- La in place of Hf at the 180° domain wall on (010) in polar orthorhombic (Pca21) Hf0.5Zr0.5O2, with the tetragonal pattern kept and the polar layers in register, cations ordered in planes that alternate along c, at -1% biaxial strain across the polar axis, charge -1, defect at (0, 0, 0) of the non-polar parent's cell, one defect per 53 Å² of wall: PBEsol on r2SCAN+rVV10 geometries (remark: not checked against measurements; uncorrected for its images' field, which can attract the wall) magnitude of the energy change of the defect from one domain to the other 0.000 eV